DFT results

According to DFT (r2SCAN), the Ga vacancy at the Ga-core 30° Shockley partial in GaP [F$\bar{4}$3m] (Burgers vector 1/6⟨112⟩, line along ⟨110⟩, glide plane (111), core structure: glide set, with its core atoms paired along the line, one defect per 15.4 Å of line) (remark: this method missed its lab check in Si; includes the potential of a charged line, which depends on the cell) has a binding energy to the dislocation (positive if they attract, Fermi level 0.42 eV above the valence band) of 1.86 eV and a binding energy to the dislocation (positive if they attract, Fermi level 1.47 eV above the valence band) of 0.68 eV.
At the r2SCAN on RPBE geometries level, Bi substituting for Co at the basal ⟨a⟩ edge dislocation in Co [P6$_{3}$/mmc] (slip vector 1/3⟨11-20⟩, slip plane (0001), line sense along ⟨1-100⟩, linear defect density 1 per 8.7 Å) (remark: this method missed its lab check in other metals; this method wrongly puts fcc cobalt below hcp) shows a binding energy to the dislocation (positive if they attract) of 0.50 eV.
According to dielectric-dependent r2SCAN hybrid on r2SCAN geometries, substitutional Ge on the As site at the As core of the undissociated 60° dislocation in GaAs [F$\bar{4}$3m] (Burgers vector 1/2⟨110⟩, line along ⟨110⟩, glide plane (111), core structure: glide set, with a 5/7 ring and a single period, one defect per 16.0 Å of line) (remark: the same calculation in r2SCAN missed its lab check in Si; includes the potential of a charged line, which depends on the cell) has a binding energy to the dislocation (positive if they attract, Fermi level at mid-gap, charge +1 at the core and -1 in the bulk) of 0.68 eV.
According to HSE06 on r2SCAN geometries, Li on Zn's site at the S core of the 30° Shockley partial in ZnS [F-43m] (Burgers vector 1/6⟨112⟩, line along ⟨110⟩, glide plane (111), core structure: glide set, unreconstructed, one defect per 15.2 Å of line) (remark: the same calculation in r2SCAN missed its lab check in Si; the clean core has a lower form, which was corrected for; includes the potential of a charged line, which depends on the cell) has a binding energy to the dislocation (positive if they attract, Fermi level 1.42 eV above the valence band) of 0.68 eV and a binding energy to the dislocation (positive if they attract, Fermi level 3.14 eV above the valence band) of -0.22 eV.
According to HSE06 on r2SCAN geometries, S_C at the Si-core Lomer edge dislocation in SiC [F$\bar{4}$3m] (Burgers vector 1/2⟨110⟩, line along ⟨110⟩, glide plane (001), core structure: 5/7 ring, one defect per 12.3 Å of line) (remark: the same calculation in r2SCAN missed its lab check in Si; may be much too strong, as the cell's other dislocations add to the shear; the crystal between the cell's cores is strongly sheared) has a binding energy to the dislocation (positive if they attract, charge +2) of 2.81 eV.
According to DFT (r2SCAN), Sb on Al's site at the Sb core of the 90° Shockley partial in AlSb [F-43m] (Burgers vector 1/6⟨112⟩, line along ⟨110⟩, glide plane (111), core structure: glide set, with the double-period reconstruction, one defect per 17.5 Å of line) (remark: this method missed its lab check in Si; includes the potential of a charged line, which depends on the cell) has a binding energy to the dislocation (positive if they attract, Fermi level 0.31 eV above the valence band) of 0.57 eV and a binding energy to the dislocation (positive if they attract, Fermi level 0.77 eV above the valence band) of 1.58 eV.
According to dielectric-dependent r2SCAN hybrid on r2SCAN geometries, substitutional Se on the Si site at the 90° Shockley partial dislocation in Si [Fd$\bar{3}$m] (Burgers vector 1/6⟨112⟩, line along ⟨110⟩, glide plane (111), core structure: glide set, with the single-period reconstruction, one defect per 15.4 Å of line) (remark: the same calculation in r2SCAN missed its lab check; the clean core has a lower form, which was corrected for) has a binding energy to the dislocation (positive if they attract, Fermi level at mid-gap, charge 0 at the core and +1 in the bulk) of 1.28 eV.
According to dielectric-dependent r2SCAN hybrid on r2SCAN geometries, Si substituting for P at the P core of a 30° Shockley partial in AlP [F$\bar{4}$3m] (Burgers vector 1/6⟨112⟩, line along ⟨110⟩, glide plane (111), core structure: glide set, with its core atoms paired along the line, one defect per 15.5 Å of line) (remark: the same calculation in r2SCAN missed its lab check in Si; includes the potential of a charged line, which depends on the cell) has a binding energy to the dislocation (positive if they attract, charge -1) of 1.18 eV.